Calculated properties

We ran r2SCAN ΔSCF on r2SCAN+rVV10 geometries on a C atom (in C6H17N3Si; bonded to 3 H and N; C-N 1.47 Å; one of 4 alike) of reacted SiH(NMe2)3 (split into C6H18N3Si (on W) and H (on W)) on bare W(110) slab (adsorbed at an areal density of 0.88/nm²) (remark: its lab check passed, but had no case like this; other products may be lower) and found that its C 1s binding energy (referenced to the Fermi level, calibrated to one measured line) is 285.63 eV.
We ran RPBE ΔSCF on r2SCAN+rVV10 geometries on a C atom (bonded to 3 H, and to 3 Cu of the surface) of intact adsorbed CH3 on bare Cu(111) (coverage 1.14 per nm²) and found that its C 1s binding energy (referenced to the Fermi level, calibrated to one measured line) is 283.72 eV.
When a C atom (in C2H6N; bonded to 3 H and N; one of 2 alike) of the adsorbed product of the step SiMe3* → SiMe2* + Me* (earlier: SiMe3(NMe2) dissociates at its bond to NMe2) on bare Mo(110) slab (adsorbed at an areal density of 0.89/nm²) is calculated with PBEsol ΔSCF on r2SCAN+rVV10 geometries (remark: its lab check passed, but had no case like this; the product may have lower forms), the C 1s binding energy (referenced to the Fermi level, calibrated to one measured line) is 285.34 eV.
When a C atom (bonded to O and 2 C; C-O 1.25 Å, C-C 1.39 to 1.54 Å) of intact adsorbed hexafluoroacetylacetone (enol) on OH-terminated amorphous Al2O3 (7.2 OH nm⁻²) (adsorbed at an areal density of 0.90/nm²) is calculated with r2SCAN ΔSCF on r2SCAN+rVV10 geometries (remark: its lab check passed, but had no case like this; one small patch, and a learned potential made the glass; the surface is metastable, as it has a lower form; less sure, as electrons probably drifted into a level that the hole pulls down), the C 1s BE (vs. E_vac of the adsorbate-free surface, one-point calibration to experiment) is 293.07 eV.
We ran HSE06 ΔSCF on r2SCAN+rVV10 geometries on a C atom (in C10H24MoN3; bonded to 3 H and N; one of 2 alike) of the adsorbed product of the step O-H* + Mo(NtBu)2(NMe2)2 → O-Mo(NtBu)2(NMe2)* + HNMe2 on hydroxylated m-HfO2(-111) with terminal and bridging OH coverages of 2.3 and 2.3 nm⁻² (adsorbed at an areal density of 0.76/nm²) (remark: its lab check passed, but had no case like this; the product may have lower forms) and found that its C 1s BE (vs. E_vac of the adsorbate-free surface, one-point calibration to experiment) is 290.04 eV.
We ran HSE06 ΔSCF on r2SCAN+rVV10 geometries on a C atom (in C2H7NSi; bonded to 3 H and N; one of 2 alike) of the adsorbed product of the step N-H* + N-SiH(NMe2)2* → (N)2SiH(NMe2)* + HNMe2 (earlier: SiH(NMe2)3 binds at N-H and loses NMe2 as HNMe2) on β-Si3N4(0001) termination carrying 6.0 NH2 + 6.0 NH per nm² (adsorbed at an areal density of 0.67/nm²) (remark: its lab check passed, but had no case like this; the product may have lower forms) and found that its C 1s BE (vs. E_vac of the adsorbate-free surface, one-point calibration to experiment) is 289.95 eV.
When a C atom (bonded to H and 2 C; one of 3 alike) of intact adsorbed Pt(MeCp)Me3 on clean TiN(100) slab (adsorbed at an areal density of 0.86/nm²) is calculated with r2SCAN ΔSCF on r2SCAN+rVV10 geometries (remark: its lab check passed, but had no case like this; partly dissociated, with a bond stretched by over 18%), the C 1s binding energy (referenced to the Fermi level, calibrated to one measured line) is 284.51 eV.
When a C atom (in CHO2; bonded to 2 O, and to Ru of the surface) of reacted HCOOH (split into CHO2 (on Ru) and H (on Ru)) on bare Ru(0001) slab (adsorbed at an areal density of 0.99/nm²) is calculated with RPBE ΔSCF on r2SCAN+rVV10 geometries (remark: other products may be lower), the C 1s binding energy (referenced to the Fermi level, calibrated to one measured line) is 286.56 eV.
We ran PBEsol ΔSCF on r2SCAN+rVV10 geometries on a C atom (bonded to 3 H and Si; one of 3 alike) of intact adsorbed SiMe3(OMe) on dried a-SiO2 with strained, exposed Si atoms and 1.4 free OH groups per nm² (adsorbed at an areal density of 0.69/nm²) (remark: its lab check passed, but had no case like this; one small patch, and a learned potential made the glass; the surface is metastable, as it has a lower form) and found that its C 1s BE (vs. E_vac of the adsorbate-free surface, one-point calibration to experiment) is 290.65 eV.
When a C atom (in C2H5; bonded to 2 H and C, and to Si of the surface) of reacted AlEt3 (split into C4H10AlCl (with Cl from the slab, with no bond to the surface) and C2H5 (on Si)) on Cl-covered Si(100)-p(2×1) with all dimers doubly occupied (one Cl per dimer Si) (adsorbed at an areal density of 0.85/nm²) is calculated with r2SCAN ΔSCF on r2SCAN+rVV10 geometries (remark: its lab check passed, but had no case like this; other products may be lower), the C 1s BE (vs. E_vac of the adsorbate-free surface, one-point calibration to experiment) is 288.97 eV.
When a C atom (bonded to 3 H and Bi; one of 3 alike) of gaseous trimethylbismuth (BiMe3) (free gas-phase molecule) is calculated with PBEsol ΔSCF on r2SCAN+rVV10 geometries (remark: its lab check passed, but lacked some of these elements), the EB(C 1s) (E_vac = 0, calibrated to one experimental line) is 289.60 eV and the C 1s core-level shift with respect to C bound to 4 H atoms in gaseous CH4 is -1.24 eV.
When a C atom (in C2H5Zn; bonded to 2 H, C and Zn) of the adsorbed product of the step ZnEt2 → ZnEt* + Et* on bare Rh(111) (coverage 1.01 per nm²) is calculated with PBEsol ΔSCF on r2SCAN+rVV10 geometries (remark: its lab check passed, but had no case like this; the product may have lower forms), the C 1s binding energy (referenced to the Fermi level, calibrated to one measured line) is 283.01 eV.
We ran HSE06 ΔSCF on r2SCAN+rVV10 geometries on a C atom (bonded to 2 C and O) of intact adsorbed acetylacetone (enol) on clean AlN(10-10) slab (adsorbed at an areal density of 1.08/nm²) (remark: its lab check passed, but had no case like this; at best metastable, as a reacted form is lower) and found that its C 1s BE (vs. E_vac of the adsorbate-free surface, one-point calibration to experiment) is 291.07 eV.
We ran HSE06 ΔSCF on r2SCAN+rVV10 geometries on a C atom (bonded to 3 H and Si; one of 3 alike) of intact adsorbed SiMe3(NMe2) on adsorbate-free Ge(100) with buckled Ge-Ge dimers in a p(2×2) arrangement (adsorbed at an areal density of 0.78/nm²) (remark: its lab check passed, but had no case like this) and found that its C 1s BE (vs. E_vac of the adsorbate-free surface, one-point calibration to experiment) is 289.47 eV.
We ran RPBE ΔSCF on r2SCAN+rVV10 geometries on a C atom (bonded to 3 H and N; C-N 1.45 Å; one of 4 alike) of intact adsorbed HfCp(NMe2)3 on Ir(111), with a quarter layer of O in fcc hollows (2×2) (coverage 0.98 per nm²) (remark: its lab check passed, but had no case like this; the hole is probably overscreened in this small cell; a charge-transfer final state, so the main line may lie higher) and found that its C 1s binding energy (referenced to the Fermi level, calibrated to one measured line) is 285.43 eV.
We ran PBEsol ΔSCF on r2SCAN+rVV10 geometries on a C atom (in C3H9Si; bonded to 3 H and Si; C-Si 1.92 Å) of reacted SiMe3(NHSiMe3) (split into C3H10NSi (on Ta) and C3H9Si (on Ta)) on clean, distorted cubic TaN(100) surface (adsorbed at an areal density of 0.65/nm²) (remark: its lab check passed, but had no case like this; the thin slab distorts; the surface is metastable, as it has a lower form; the slab is probably too thin, so it may be 0.4 eV off; other products may be lower) and found that its C 1s binding energy (referenced to the Fermi level, calibrated to one measured line) is 284.41 eV.
When a C atom (in a molecule with no bond to the surface; bonded to 3 C and Ru; one of 2 alike) of intact adsorbed Ru(EtCp)2 on amorphous InGaZnO4 with 6.9 OH per nm² (coverage 0.86 per nm²) is calculated with PBEsol ΔSCF on r2SCAN+rVV10 geometries (remark: its lab check passed, but had no case like this; one small patch, and a learned potential made the glass; the surface is metastable, as it has a lower form), the C 1s BE (vs. E_vac of the adsorbate-free surface, one-point calibration to experiment) is 289.65 eV.
When a C atom (in C2H5S; bonded to 2 H, C and S) of reacted EtSH (split into C2H5S (on In) and H (on O)) on bixbyite-phase In2O3(111) after hydroxylation, with 3.4 OH/nm² in bridging positions (adsorbed at an areal density of 0.56/nm²) is calculated with r2SCAN ΔSCF on r2SCAN+rVV10 geometries (remark: its lab check passed, but had no case like this; other products may be lower), the C 1s BE (vs. E_vac of the adsorbate-free surface, one-point calibration to experiment) is 289.55 eV.
When a C atom (bonded to O and Co, and to 2 Ru and Al of the surface; one of 2 alike) of intact adsorbed CoCp(CO)2 on clean RuAl(110) slab (adsorbed at an areal density of 1.00/nm²) is calculated with r2SCAN ΔSCF on r2SCAN+rVV10 geometries (remark: its lab check passed, but had no case like this), the C 1s binding energy (referenced to the Fermi level, calibrated to one measured line) is 285.35 eV.
When a C atom (in C5MoO5; bonded to O and Mo; one of 5 alike) of reacted Mo(CO)6 (split into C5MoO5 (on Ni and Si) and CO (on Ni)) on bare, unpassivated NiSi(010) (space group No. 62, Pnma setting, b shortest) (adsorbed at an areal density of 0.89/nm²) is calculated with r2SCAN ΔSCF on r2SCAN+rVV10 geometries (remark: its lab check passed, but had no case like this; the thin slab distorts; the surface is metastable, as it has a lower form; other products may be lower), the C 1s binding energy (referenced to the Fermi level, calibrated to one measured line) is 286.17 eV.
We ran PBEsol ΔSCF on r2SCAN+rVV10 geometries on a C atom (bonded to N and 2 C; C-N 1.30 Å, C-C 1.43 to 1.51 Å) of gaseous N,N'-dimethyl-2,4-pentanediimine (enamine) (Hnacnac) (free gas-phase molecule) and found that its EB(C 1s) (E_vac = 0, calibrated to one experimental line) is 290.76 eV and its C 1s core-level shift with respect to C bound to 4 H atoms in gaseous CH4 is -0.08 eV.
We ran PBEsol ΔSCF on r2SCAN geometries on an added C atom (bonded to 1 N at 1.32 Å and 3 Ti at 1.99 to 2.34 Å; in the electrode's outer plane) at interstitial C (in the electrode's outer plane) in a stack of amorphous HfO2 between TiN(001) electrodes with 5.2 more O per nm² (remark: atoms' shifts narrowly missed their lab check; one small model of the interface; the stack has a lower, rebuilt form; includes a wider rearrangement of the stack; atoms move off their sites; the oxide's binding energies are probably too high) and found that its C 1s binding energy relative to the Fermi level, calibrated to one measured line is 283.49 eV.
When a C atom (bonded to H and 2 C; C-C 1.38 to 1.39 Å; one of 2 alike) of gaseous benzaldehyde (free gas-phase molecule) is calculated with RPBE ΔSCF on r2SCAN+rVV10 geometries, the EB(C 1s) (E_vac = 0, calibrated to one experimental line) is 290.62 eV and the C 1s core-level shift with respect to C bound to 4 H atoms in gaseous CH4 is -0.22 eV.
We ran RPBE ΔSCF on r2SCAN+rVV10 geometries on a C atom (in C4F3; bonded to 2 C, and to Si and Ti of the surface) of reacted hexafluorobutadiene (split into C4F3 (on Si and Ti) and 3 × F (on Ti)) on bare C54-TiSi2(001) (coverage 0.64 per nm²) (remark: its lab check passed, but had no case like this; the thin slab distorts; the surface is metastable, as it has a lower form; other products may be lower) and found that its C 1s binding energy (referenced to the Fermi level, calibrated to one measured line) is 283.60 eV.
When a C atom (bonded to 2 H and 2 C; C-C 1.52 to 1.53 Å) of gaseous butylamine (BuNH2) (isolated molecule) is calculated with r2SCAN ΔSCF on r2SCAN+rVV10 geometries, the EB(C 1s) (E_vac = 0, calibrated to one experimental line) is 290.38 eV, the C 1s core-level shift with respect to C bound to 4 H atoms in gaseous CH4 is -0.46 eV, the initial-state term of ΔEB(C 1s) relative to C attached to 4 H in CH4 gas is 0.38 eV and the final-state component ΔE_final of the C 1s shift from C bonded to 4 H in CH4 gas is -0.84 eV.